When a Fe–Ca defect pair (Fe_Ga–Ca_Ga) in GaN (charge 0, spin 2, about Cs symmetry, nucleus: Ga with 4 N at 1.94 to 1.96 Å, 3.21 Å from the atom with the most spin, mean of 2 alike) is calculated with HSE06 (remark: the isotropic part lacks core polarization), the ⁶⁹Ga isotropic hyperfine coupling is 9.89 MHz and the anisotropic part (A∥ − a_iso)/2 of the ⁶⁹Ga hyperfine interaction is 1.48 MHz.